Calculated properties

compound  case  method  remark  result
corundum-type Ga2O3  Cu_Ga, neutral, 2 unpaired electrons, 1e20 defects/cm³, averaged over directions  PBEsol (partly with r²SCAN force constants) + T-matrix and Boltzmann transport  the same calculation in r2SCAN missed its lab check; leaves out scattering by the defect's spin or reorientation  reduction of the lattice thermal conductivity at 300 K 1.5 %; added thermal resistivity at 300 K 1.0 m K/kW
amorphous phase of In-Ga-Zn-O with 3:1:2 cation stoichiometry  H atom (neighbours Zn at 1.62 Å (which has 3 O), In at 2.07 Å (6 O); nearest O at 2.42 and 2.54 Å) at an O vacancy holding two H (charge 0; as two H on metals; the missing O was bonded to 1 In and 2 Zn; nearest metals Zn at 2.0 Å, In at 2.0 Å, Zn at 2.3 Å, In at 3.2 Å and Ga at 3.5 Å)  DFT (r2SCAN)  such values missed their lab check, which had only other elements; a learned potential made the glass  quadrupole coupling C_Q of ²H 0.054 MHz; field-gradient asymmetry η 0.46
short-circuited W(110)/Hf0.5Zr0.5O2(001)/W(110) capacitor with a polar Pca2_1 film  8 cation planes thick, ordered alloy, bcc W strained to fit the film, abrupt single-domain model, polarization counted from cubic fluorite, with Mo in place of all the outermost cations and 1 O added for each outermost cation at its top interface, polarized away from the top interface, at the interface that the polarization points away from  r²SCAN+rVV10  not checked against measurements; the film reconstructed here  distance from the film's outermost cations to the electrode's first plane 2.90 Å; buckling of the electrode's first plane 0.29 Å; Bader charge of the nearer half of the electrode 9.18 e/nm²; mean Bader charge of the film's outermost O -1.07 e; greatest height of the film's O beyond its outermost cations 1.76 Å
N on O's site near the interface of amorphous SiO2 on amorphous InGaZnO4  2.5 Å into the amorphous InGaZnO4 from interface 1, at a site bonded to 1 Ga + 1 In + 1 Zn  hybrid DFT (HSE06)  one site in one model; a metastable level; includes a wider rearrangement of the stack; not converged with the cell's size; this method missed its lab check; includes rebonding  mass-weighted displacement ΔQ between the charge states (+1/0) 26.4 amu^½ Å
(0001) face of alpha-quartz SiO2 bearing 9.7 geminal silanols per square nanometer  etch step (*O)SiF3 + FNO(g) → *ONO + SiF4(g) (FNO breaking the last Si-O back bond; once the site has reacted with 1 HF), 1.44 nm² cell  r²SCAN+rVV10  this method missed its lab check on barriers; a lower path may exist  activation barrier (from an intermediate) 0.95 eV; transition-state energy (relative to the separated reactants) 0.54 eV; reverse barrier (from the adsorbed products) 0.67 eV; overall barrier (largest rise from any state to a later one, desorption included) 0.95 eV
an O vacancy near the interface of amorphous ZrO2 on amorphous SiO2  0.3 Å into the amorphous SiO2 from interface 2, at a site bonded to 1 Si + 2 Zr  HISS  one site in one model; includes a wider rearrangement of the stack; the same calculation in HSE06 missed its lab check  transition level above valence band of amorphous ZrO2 (+2/0) 4.83 eV
BAs (F-43m) with Mg on 3.12% of the B sites (1.1×10²¹ cm⁻³)  periodic array of neutral dopants, at the undoped r2SCAN lattice, no spin-orbit coupling  TASK on r²SCAN geometries  not checked against measurements  Fermi level below the valence band edge (undoped host with as many holes in jellium) 0.440 eV
A-La2O3  (N_O–N_O) defect complex, charge +1, spin 1/2, on the O site with 6 La at a mean 2.73 Å and the O site with 4 La at a mean 2.39 Å, about Cs symmetry, nucleus: O with 4 La at 2.36 to 2.46 Å, 4.8 Å from the atom with the most spin  PBEsol on HSE06 geometries  this charge is never the stable one  isotropic ¹⁷O hyperfine coupling a -2.98 MHz; axial ¹⁷O hyperfine coupling b (A∥ = a + 2b) -0.94 MHz; quadrupole coupling eQVzz/h of ¹⁷O -0.54 MHz; net spin on the atom (in its Voronoi cell) 0.006 electrons
InGaZnO4 in the amorphous state  In atom (bonded to 5 O; 3.20 Å from the defect) at an O vacancy with one H 2.2 Å away (charge -1; as H on metal; the missing O was bonded to 1 In, 1 Ga and 1 Zn; the metals nearest to the vacant site are In at 1.6 Å, Ga at 1.7 Å, Zn at 2.5 Å, Zn at 2.7 Å and Ga at 3.7 Å)  HSE06 on r²SCAN geometries  such values missed their lab check, which had only other elements; a learned potential made the glass; metals trap two of the electrons, and in HSE06 such forms are almost never as stable as charge +1  quadrupole coupling C_Q of ¹¹⁵In -236 MHz
bare C54-TiSi2(001)  C atom (in C2H6Al; bonded to 3 H and Al) of reacted AlHMe2 (split into C2H6Al (on Si and Ti) and H (on Si and Ti)), coverage 0.64 per nm²  r²SCAN on r²SCAN+rVV10 geometries  the thin slab distorts; the surface is metastable, as it has a lower form; other products may be lower  Bader charge of C (ground state) -0.73 e; Bader charge of C (with the core hole, counting its charge) -1.36 e; adsorbate's gain of Bader electrons with the core hole (which overstates the charge transfer) 0.43
bare rutile SnO2(110)  ordered monolayer of the alcohol C4H10O (R-OH → RO* + H*, R = butyl, H* on a surface anion), 4.66 molecules per nm², 2 per cell  rev-vdW-DF2  not checked against measurements; sensitive to the slab's thickness; protons moved, so the layer isn't quite the equation's product  reaction energy per molecule (from the uncoated surface and the gas, negative if favourable) -1.69 eV; reaction energy per area (from the uncoated surface and the gas, negative if favourable) -7.9 eV/nm²
zinc blende GaN with Zn on 4.17% of the cation sites and Sn on 4.17% of the cation sites  stress-free, one quasi-random Ga44Zn2Sn2N48 cell  r²SCAN+rVV10  -  effective coordination number of N 4.0; mean bond length of N 1.952 Å